Relaxed structures from a DFT study of an O vacancy near the interface of Al2O3 on In0.5Ga0.5As(110)

They can include metastable forms and reference structures, such as a clean host or a free molecule. Learned potentials proposed many of the starting structures, and made any amorphous part.

A periodic cell (Al120As108Ga60H8In48O179), relaxed in HSE06:
523
Lattice="11.849 12.4576 0 -11.849 12.4576 0 0.4713 -0.3127 30.4117" pbc="T T T"
As 1.667 4.164 0.153
As -4.514 8.274 0.17
As 1.619 8.292 0.153
As 7.358 8.266 0.193
As 1.741 16.704 0.198
As 1.67 20.743 0.197
As -10.198 12.491 0.309
As -4.055 16.595 0.436
As 7.774 16.582 0.425
Ga 3.108 6.221 0.48
Ga 3.182 18.761 0.53
Ga -2.968 6.451 0.588
Ga -2.845 9.97 0.627
As 1.815 12.648 0.562
Ga -2.798 14.362 0.643
Ga 9.06 14.364 0.646
Ga 8.96 10.013 0.726
Ga -2.957 18.9 0.651
Ga 2.747 10.315 0.848
Ga -9.095 10.359 0.837
As -4.059 12.251 0.827
As 7.759 12.271 0.825
Ga -9.053 14.602 0.876
Ga 2.995 14.82 0.98
H -3.223 12.237 2.092
H 8.596 12.286 2.092
In 0.242 4.167 2.357
In 0.289 8.234 2.437
In 0.267 16.643 2.383
In 0.302 20.708 2.436
As -1.414 6.224 2.515
In 6.076 8.235 2.485
In -5.742 8.272 2.478
In -11.657 12.396 2.49
In -5.727 16.653 2.512
As -1.395 18.692 2.546
As -1.343 2.063 2.61
As 4.447 6.203 2.58
As -7.415 10.299 2.62
As -1.367 10.268 2.585
As 4.425 10.302 2.62
In 0.104 12.451 2.584
As -7.356 14.596 2.633
As -1.375 14.58 2.622
In 6.197 16.704 2.554
As 4.496 18.682 2.627
As -1.372 22.728 2.632
In -5.964 12.423 2.688
In 5.9 12.416 2.711
As 4.588 14.638 2.758
As 1.708 4.14 4.577
Ga -2.755 6.235 4.631
As 1.752 8.239 4.614
As -4.173 8.284 4.59
As 7.654 8.276 4.591
Ga -2.815 10.354 4.636
As -10.109 12.426 4.624
As 1.748 12.434 4.635
Ga 9.043 14.507 4.646
As -4.178 16.608 4.626
As 1.718 16.616 4.603
Ga -2.79 18.674 4.634
As 1.757 20.707 4.622
Ga 3.142 6.171 4.662
Ga -8.758 10.339 4.696
Ga 3.077 10.326 4.705
Ga 9.032 10.339 4.659
As -4.213 12.438 4.66
As 7.641 12.428 4.682
Ga -8.762 14.532 4.696
Ga -2.836 14.525 4.663
Ga 3.083 14.551 4.748
As 7.728 16.613 4.656
Ga 3.158 18.652 4.682
As -1.449 2.042 6.719
In 0.143 4.122 6.678
As -1.438 6.205 6.723
As 4.482 6.191 6.728
In -5.757 8.272 6.689
In 0.142 8.28 6.681
In 6.079 8.262 6.696
As -7.355 10.349 6.72
As -1.445 10.366 6.694
As 4.492 10.35 6.718
In -11.697 12.433 6.704
In 0.145 12.443 6.715
As -1.459 14.509 6.723
In -5.769 16.581 6.723
In 0.133 16.588 6.693
In 6.097 16.589 6.723
As -1.457 18.662 6.72
As 4.496 18.654 6.743
In 0.14 20.731 6.68
As -1.447 22.816 6.711
In -5.776 12.439 6.77
In 6.074 12.438 6.783
As -7.379 14.513 6.754
As 4.482 14.52 6.783
As 1.717 4.12 8.779
Ga -2.807 6.196 8.805
Ga 3.089 6.194 8.774
As -4.171 8.273 8.773
As 1.727 8.278 8.761
As 7.672 8.271 8.776
Ga -8.746 10.344 8.767
Ga 3.102 10.347 8.767
Ga -2.814 10.356 8.768
Ga 9.034 10.353 8.779
As -10.114 12.424 8.786
As -4.183 12.433 8.835
As 1.736 12.431 8.788
As 7.67 12.433 8.843
Ga -8.757 14.509 8.828
Ga -2.813 14.503 8.815
Ga 3.091 14.516 8.845
Ga 9.043 14.502 8.806
As -4.183 16.573 8.807
As 1.715 16.583 8.787
As 7.675 16.575 8.81
Ga -2.816 18.651 8.808
Ga 3.092 18.655 8.782
As 1.724 20.732 8.763
As 4.479 6.185 10.812
In -5.778 8.255 10.846
As -7.35 10.344 10.793
As 4.504 10.346 10.788
As -1.464 10.354 10.83
As 4.479 18.644 10.818
As -1.465 22.809 10.841
In 0.146 -0.032 10.874
As -1.453 2.045 10.883
In 0.151 4.109 10.889
As -1.442 6.191 10.883
In 0.145 8.28 10.856
In 6.071 8.254 10.853
In -5.795 12.444 10.911
In 0.144 12.428 10.874
In 6.057 12.445 10.916
As -7.395 14.504 10.909
As -1.459 14.503 10.894
As 4.458 14.507 10.917
In -5.782 16.566 10.89
In 0.146 16.566 10.895
In 6.07 16.57 10.887
As -1.448 18.647 10.886
In 0.142 20.734 10.858
Ga -2.918 10.365 12.841
Ga 3.128 6.188 12.869
As -4.222 8.244 12.944
As 1.773 8.275 12.899
Ga -8.68 10.338 12.861
Ga 3.176 10.338 12.855
Ga 8.932 10.363 12.852
As -10.087 12.387 12.939
As 1.765 12.385 12.933
Ga 3.121 18.643 12.872
As 1.767 20.731 12.904
As 1.777 4.108 12.95
Ga -2.83 6.189 12.954
As 7.628 8.241 12.953
As -4.248 12.458 13.011
As 7.608 12.46 13.012
Ga -8.724 14.473 13.023
Ga -2.851 14.499 12.969
Ga 3.126 14.472 13.025
Ga 9.001 14.502 12.952
As -4.226 16.58 12.998
As 1.772 16.562 12.955
As 7.629 16.585 12.991
Ga -2.833 18.641 12.959
As 4.615 10.406 14.85
In 0.119 8.343 14.937
As -1.569 10.3 14.851
As -7.253 10.408 14.863
In 0.014 12.354 14.88
In 11.858 12.353 14.886
In 0.113 20.791 14.942
As -1.568 22.755 14.865
As -1.38 2.064 14.954
In 0.202 4.114 15.033
As -1.396 6.191 14.995
As 4.397 6.172 14.977
In -5.839 8.227 15.025
In 6.021 8.221 15.044
As -1.386 14.512 14.978
In 0.199 16.564 15.041
As -1.4 18.64 15
As 4.392 18.633 14.976
In -5.83 16.554 15.105
In 6.011 16.557 15.084
As -7.384 14.473 15.158
As 4.473 14.469 15.153
In -5.608 12.468 15.303
In 6.256 12.468 15.308
Ga 2.621 6.445 16.69
Ga -8.799 10.319 16.734
Ga 3.07 10.325 16.718
Ga 2.619 18.904 16.693
Ga -2.934 10.271 16.911
Ga 8.934 10.271 16.937
As -10.219 12.367 16.919
As 1.652 12.374 16.896
As 7.901 16.331 16.948
Ga -2.831 6.051 17
Ga -9.043 14.491 17.031
Ga 2.818 14.499 17.024
As -3.938 16.311 16.969
Ga -2.826 18.492 17.015
As 1.422 8.506 17.13
As 1.407 20.954 17.14
As -4.288 8.084 17.154
As 7.585 8.078 17.172
As 1.486 4.252 17.323
Ga -2.269 14.239 17.297
Ga 9.548 14.291 17.25
As 1.492 16.713 17.323
As -4.04 12.448 17.434
As 7.829 12.459 17.44
H -7.832 10.451 17.986
H 4.052 10.457 17.959
H -4.743 16.468 18.241
H 7.111 16.461 18.232
O 3.581 6.599 18.332
O -1.541 9.964 18.272
O 3.578 19.07 18.338
O -1.529 22.419 18.308
O -1.073 2.787 18.449
O -1.06 15.261 18.461
O -1.897 5.523 18.845
O -8.47 13.893 18.913
O 3.391 13.896 18.895
O -1.889 17.979 18.867
O -1.378 12.919 19.017
Al -0.544 4.404 19.085
O 10.453 12.901 19.077
Al -0.527 16.87 19.106
Al -0.887 11.316 19.193
Al 10.967 11.312 19.235
O -6.887 16.489 19.16
O 4.97 16.496 19.151
Al -9.767 12.575 19.295
Al 2.089 12.58 19.276
Al 3.775 5.254 19.419
Al 3.78 17.714 19.412
O 5.16 8.978 19.549
Al 3.845 7.816 19.572
Al -4.839 8.418 19.61
Al 7.031 8.407 19.623
O -6.71 8.999 19.583
Al 3.842 20.276 19.587
Al -2.145 9.073 19.7
O -3.833 9.846 19.685
O 8.033 9.84 19.711
O 0.781 11.162 19.681
Al -2.126 21.53 19.741
O 0.783 23.607 19.731
O -3.129 7.629 19.839
O -3.098 20.083 19.88
Al -0.711 1.79 19.965
Al -0.691 14.251 19.958
Al -7.851 15.116 20.015
Al 4.006 15.114 20.003
O -5.605 11.543 20.076
O 6.258 11.547 20.057
Al -2.873 6.004 20.242
O 3.191 11.23 20.207
O 2.763 16.516 20.237
O 1.082 1.334 20.28
O 2.757 4.063 20.255
O 2.273 8.335 20.321
Al -7.011 10.586 20.338
Al 4.854 10.571 20.29
O -8.667 11.245 20.255
O 1.097 13.801 20.265
Al -2.865 18.449 20.269
O 0.69 5.686 20.415
O -5.937 14.731 20.448
O 5.927 14.73 20.418
Al -5.635 16.447 20.424
Al 6.222 16.444 20.413
O 0.703 18.131 20.422
O 2.277 20.791 20.355
O -4.52 5.354 20.535
O 4.5 6.476 20.529
Al 1.861 10.081 20.493
O 4.507 18.93 20.529
Al 1.868 22.533 20.539
O -0.627 8.486 20.649
O -4.517 17.803 20.55
O -0.939 3.581 20.729
O -1.807 10.71 20.734
O -0.908 16.038 20.746
O -0.579 20.96 20.684
O 10.06 10.699 20.782
Al -3.771 11.169 20.766
Al 8.081 11.167 20.79
Al -5.558 13.104 20.78
Al 6.294 13.104 20.766
Al 0.757 7.381 20.899
Al 0.774 19.818 20.912
O -3.828 12.95 21.116
O 8.022 12.95 21.129
O -5.17 7.918 21.387
O 6.692 7.902 21.397
Al 1.629 4.608 21.505
Al 1.646 17.036 21.505
Al 5.904 6.297 21.621
Al 5.921 18.751 21.609
O -1.216 13.635 21.675
O 10.643 13.644 21.711
O -8.329 14.568 21.691
O 3.533 14.577 21.68
Al 1.826 1.763 21.805
Al 1.842 14.211 21.807
O -2.051 5.907 21.86
O -6.438 16.945 21.932
O 5.434 16.934 21.931
O -2.029 18.345 21.886
Al -0.714 9.909 21.951
O 5.018 10.127 22.046
Al -0.682 22.366 21.99
O 1.117 9.899 22.078
O -6.881 10.155 22.112
O -6.632 12.839 22.096
O 5.206 12.852 22.073
Al -1.668 4.176 22.237
Al -2.863 13.837 22.238
Al 8.98 13.849 22.244
O 1.176 22.386 22.159
Al -1.638 16.609 22.261
O 7.768 10.449 22.419
O -4.102 10.451 22.401
O 1.119 3.182 22.527
Al -5.405 9.222 22.548
Al 6.466 9.219 22.549
O 1.142 15.63 22.544
O -3.128 15.57 22.618
O 8.717 15.581 22.625
O 2.573 5.442 22.733
O 0.534 7.062 22.704
O 2.611 17.878 22.713
O 0.557 19.501 22.721
O 1.365 12.94 22.935
Al -1.248 7.128 22.993
O -10.467 12.945 22.98
Al -0.402 12.852 23.032
Al -7.059 14.402 23.01
Al 4.81 14.412 23.004
Al -1.229 19.567 23.013
Al 11.431 12.855 23.076
O 5.143 6.577 23.18
O -1.45 8.854 23.187
O -0.887 11.227 23.236
Al 4.741 11.543 23.164
O 5.182 19.023 23.178
O -1.431 21.296 23.203
Al 4.263 5.02 23.342
O 11.03 11.208 23.306
Al -7.103 11.571 23.252
Al 4.3 17.458 23.344
Al 1.978 9.749 23.631
O -0.745 4.352 23.71
O 3.102 11.087 23.71
O -2.963 12.878 23.721
O 8.93 12.867 23.716
O -0.723 16.765 23.744
Al 1.954 22.09 23.721
O 2.844 8.224 23.837
O 2.874 20.605 23.837
Al 1.907 6.644 23.936
O -5.435 14.399 23.902
O 6.432 14.405 23.881
Al 1.95 19.04 23.918
Al -3.901 11.351 23.953
Al 7.923 11.376 23.981
O -7.61 15.86 24.05
O 4.226 15.85 24.047
O -8.649 10.855 24.141
Al -4.28 15.726 24.116
Al 7.555 15.737 24.132
O -5.703 8.697 24.182
O 6.107 8.685 24.177
O 6.212 11.617 24.157
O -5.602 11.654 24.203
O -7.782 13.16 24.174
Al 0.439 2.971 24.29
O 4.149 13.245 24.252
Al 0.492 15.328 24.329
O -0.696 1.531 24.394
Al 4.463 7.655 24.389
Al 2.423 12.729 24.419
O -0.721 13.963 24.359
Al 4.515 20.077 24.405
Al -9.526 13.007 24.498
O -1.764 6.664 24.598
Al -1.121 10.046 24.573
O -1.737 19.103 24.624
Al -1.141 22.466 24.604
O -4.958 17.171 24.666
O 6.903 17.191 24.699
O 0.698 9.803 24.813
O 3.527 6.046 24.905
O 3.581 18.455 24.904
O 0.688 22.111 24.919
O 2.04 2.217 24.978
O -2.952 10.268 24.969
O 8.861 10.258 24.962
O 2.026 14.478 24.969
Al -2.363 13.713 25.227
Al 9.47 13.717 25.223
Al -0.645 5.308 25.251
Al 5.863 13.038 25.262
Al -5.865 13.101 25.275
Al -0.62 17.712 25.263
O 0.843 6.392 25.405
O -3.063 15.347 25.361
O 8.776 15.342 25.378
O 0.891 18.788 25.393
Al 3.629 15.096 25.52
Al -8.176 15.239 25.589
O 0.204 3.808 25.841
Al 6.506 8.424 25.88
Al -5.295 8.486 25.904
O 1.968 11.975 25.943
O 7.647 12.843 25.922
O 0.247 16.208 25.88
Al -8.539 10.999 25.977
O -9.821 12.219 26.038
O -4.154 12.905 25.977
O -4.328 6.996 26.121
Al -2.575 7.005 26.136
O -7.033 8.158 26.113
O 4.758 8.176 26.128
O -4.355 19.41 26.077
Al -2.602 19.419 26.142
O -6.933 11.441 26.316
O 4.911 11.591 26.273
O -6.854 14.241 26.345
Al -5.074 17.724 26.293
Al 6.812 17.76 26.324
O -0.988 10.511 26.354
O 4.984 14.254 26.406
O -1.081 22.719 26.385
Al 0.805 10.661 26.461
Al 3.678 5.64 26.638
Al 3.751 17.997 26.618
O 2.959 3.978 26.735
O -1.735 5.561 26.729
O 2.973 16.366 26.698
Al 8.983 10.039 26.767
Al -2.821 10.103 26.778
O -1.674 18.038 26.751
O 2.515 22.133 26.829
Al 0.653 22.365 26.77
O 7.121 9.732 26.89
O -4.691 9.797 26.916
O 9.976 13.765 26.904
O -1.769 13.866 26.877
O 5.285 5.464 27.044
O 2.316 9.796 27.027
Al 3.328 11.317 26.976
O 5.331 17.902 27.108
Al 1.17 19.233 27.13
Al 1.287 3.635 27.224
Al 0.998 6.866 27.226
O -2.264 8.396 27.167
Al -2.912 15.483 27.158
Al 8.896 15.505 27.174
Al 1.325 16.101 27.276
O -2.416 20.767 27.263
O 2.778 7.001 27.41
Al 3.574 8.612 27.417
O 2.885 19.372 27.415
Al 5.844 10.764 27.54
O -4.198 16.715 27.489
O 7.631 16.725 27.532
Al 3.734 20.976 27.506
O 0.293 20.689 27.581
Al -6.092 10.691 27.68
Al -3.963 12.766 27.734
Al 7.961 12.785 27.667
O 0.89 1.94 27.798
Al -10.123 12.753 27.808
O 0.706 5.179 27.959
O -2.792 11.45 27.992
O 9.043 11.398 27.965
O 0.724 17.692 27.955
O 0.485 23.879 27.96
O 0.495 11.696 28.082
O 3.346 12.732 28.125
Al -6.917 13.625 28.08
Al 4.972 13.578 28.072
O 0.956 14.508 28.079
Al -0.819 1.812 28.212
O 4.492 9.904 28.212
O -8.491 12.987 28.23
Al -0.804 14.307 28.246
O -1.514 3.452 28.29
Al -1.031 5.162 28.312
O -5.591 12.294 28.308
O 6.316 12.297 28.293
O -3.823 14.409 28.292
O 7.954 14.418 28.265
O -1.503 15.945 28.328
Al -1.015 17.632 28.339
Al -0.978 8.145 28.486
O -7.104 9.532 28.463
Al -1.201 20.673 28.597
Al 1.659 12.927 28.686
Al 10.7 11.438 28.759
Al -1.154 11.462 28.778
Al -4.929 15.724 28.873
Al 6.852 15.709 28.886
O -6.444 14.968 29.049
O 5.338 14.895 29.12
O -1.434 6.525 29.343
O -1.358 19.03 29.337
O -1.206 9.743 29.388
O 10.663 13.124 29.48
O -1.174 13.172 29.531
O -1.281 22.229 29.471
H 4.656 5.954 29.744
H 4.736 18.424 29.8
